Simulation summary

Formula & Case & Theory & Wiberg bond order from Hf to the ligand's alcohol O & Hf–O(carboxyl) Wiberg bond index & Smallest WBI between Hf and coordinated OH⁻ & Highest Wiberg bond index (WBI) between Hf and a hydroxide ligand & Hf–O$_w$ Wiberg bond index (min) & Largest Wiberg index between hafnium and any aqua ligand \\
\hline
neutral complex [Hf(C$_3$H$_4$O$_3$)(OH)$_2$(H$_2$O)$_3$] in water & pentagonal bipyramidal, singlet, ligand bound by 1 alcohol O and 1 carboxyl O; ligand, in any protonation state: L-lactate & ωB97M-V/SMD//B3LYP-D4 with no outer waters & 0.68 & 0.45 & 0.72 & 0.84 & 0.30 & 0.33 \\